Computed values

Crystal; Space group; Case; Theory; Remark; Result
Pt_2 adsorbed on a 2D h-BN monolayer; -; lowest-lying isomer found, unreacted with the support; rev-vdW-DF2; "the same calculation in r2SCAN+rVV10 missed its lab check; the program warned about an electronic state"; cluster binding energy per atom with respect to atoms in vacuum (> 0 if bound) 2.51 eV
surface reaction CNH_ads → NH_ads + C_ads at the Si-terminated (10-12) surface of TaSi2; -; -; RPBE//rev-vdW-DF2; "not checked against measurements; the surface itself rearranges"; energy of reaction with all species adsorbed separately -0.39 eV
β-Si3N4; P63/m; As on N's site, 6h N site, charge +2, As relaxed off the site, like an interstitial beside a vacancy, no free-carrier scattering, 1e20 defects/cm³; r²SCAN + T-matrix and Boltzmann transport; "this method missed its lab check on dopants that give free carriers; the defect's scattering is probably a little low; this method makes the pure crystal's conductivity far too high"; "⟨τph-def⁻¹⟩ at 2 THz (IFC perturbation only) 9.4 ns⁻¹; ⟨τph-def⁻¹⟩ at 3 THz (IFC perturbation only) 180 ns⁻¹; ⟨τph-def⁻¹⟩ at 4 THz (IFC perturbation only) 190 ns⁻¹; ⟨τph-def⁻¹⟩ at 6 THz (IFC perturbation only) 190 ns⁻¹; ⟨τph-def⁻¹⟩ at 8 THz (IFC perturbation only) 170 ns⁻¹; ⟨τph-def⁻¹⟩ at 12 THz (IFC perturbation only) 200 ns⁻¹"
titanium carbide TiC; Fm-3m, No. 225; W dissolved, rich limits from the elemental reference phases or the onset of spontaneous vacancy formation, neglecting secondary compound phases; r²SCAN; "not checked against measurements; a lower, disordered structure isn't counted; this route is in doubt"; "equilibrium Ea for interstitial diffusion from the ground-state site, Ti-rich 11.11 eV; equilibrium Ea for interstitial diffusion from the ground-state site, C-rich 11.91 eV"